According to r2SCAN on r2SCAN+rVV10 geometries, a surface O atom (bonded to H and Si, and to Hf of the adsorbate; donating an H bond to O; 0.5 Å below the adsorbate-free surface's top heavy atom) beside intact adsorbed HfF4 on amorphous SiO$_{2}$ with 4.1 OH groups/nm² (adsorption density 0.69 nm⁻²) (remark: one small patch, and a learned potential made the glass; the surface is metastable, as it has a lower form) has a ground-state QTAIM charge of O of -1.51 e and a Bader charge of O with the core hole (hole charge included) of -0.87 e. At the r2SCAN on r2SCAN+rVV10 geometries level, a surface O atom (bonded to Hf, and to Hf of the adsorbate; 0.1 Å above the adsorbate-free surface's top heavy atom) beside the adsorbed product of the step O-H* + O-Hf(OH)3* → (O)2Hf(OH)2* + H2O (earlier: HfCl4 binds at O-H and loses Cl as HCl, then H2O replaces the grafted group's Cl with OH, releasing HCl (three times)) on hydroxylated monoclinic HfO2(-111), with 2.3 terminal OH and 2.3 bridging OH per nm² (coverage 0.76 per nm²) (remark: the product may have lower forms) shows a ground-state QTAIM charge of O of -1.24 e and a Bader charge of O with the core hole (hole charge included) of -0.73 e. According to r2SCAN meta-GGA, a substitutional As impurity at the Al site (AsAl) in sapphire (Al$_{2}$O$_{3}$) (q = +2) has an average Bader charge of 3 O atoms 1.8 Å from the defect center of -1.43 e, an average Bader charge of 3 O atoms 1.9 Å from the defect center of -1.48 e, a Bader charge on a single Al atom at 2.7 Å from the defect centre of 2.50 e, an average Bader charge of 3 Al atoms 2.9 Å from the defect center of 2.51 e, an average Bader charge of 3 O atoms 3.2 Å from the defect center of -1.67 e and an average Bader charge of 2 Al atoms 3.3 Å from the defect center of 2.51 e.